Simulation summary

## Al2Co9Fe6Y2 (R-3m), transition: Curie
PBE force theorem results
θ_CW (magnetic force theorem): 1325 K
energy width of the spin-wave dispersion within the force-theorem approach: 597 meV
force-theorem spin wave stiffness coefficient: 505 meV Å²

## AlRe5HfLu2 (C2/m)
DFT (r2SCAN) results
heat of formation: -0.41 eV atom⁻¹

## WNCl3 (P42nm)
rev-vdW-DF2 results
net magnetic moment μ: 0.00 μB/atom

## In2Pt3 (R-3m)
DFT (r2SCAN) results
average volume per atom: 18.9 Å3/atom

## FeBaON (I212121)
hybrid DFT (HSE06) results
computed minimum direct energy gap: 3.14 eV

## RbS (P63/mmc)
r2SCAN+rVV10 results
rigidity modulus: 10 GPa
modulus of elasticity in tension: 25 GPa

## MgAl2C3 (P-3m1)
hybrid DFT (HSE06) results
average volume per atom: 11.8 Å3/atom

## GdMg2Ag (Fm-3m)
DFT (r2SCAN) results
D_calc: 5.92 g/cm^3
formation energy with respect to competing phases: 131 meV atom⁻¹
atomisation energy per atom: 2.64 eV atom⁻¹
density of states at the Fermi level: 0.39 per eV per atom

## inverse spinel MnCo2O4 (Imma)
r2SCAN+U results
remark: the magnetic order is undecided
highest magnetic moment on any atom: 2.65 μ_B
magnetic polarization J: 0.00 T
energy gain of the FM state over the most stable alternative spin configuration: -40 meV per magnetic atom
lab value: MnCo2O4 (spinel, Fd-3m): saturation moment per atom 0.014 μB

## HfZnP2 (P3m1)
hybrid DFT (HSE06) results
average volume per atom: 19.7 Å3/atom

## Zn4La (I4/mmm)
DFT-PBE results
net magnetic moment μ: 0.00 μB/atom

## PdNaBr3 (R-3)
r2SCAN+rVV10 results
highest magnetic moment on any atom: 1.16 μ_B
magnetic polarization J: 0.00 T
energy gain of the FM state over the most stable alternative spin configuration: -7 meV per magnetic atom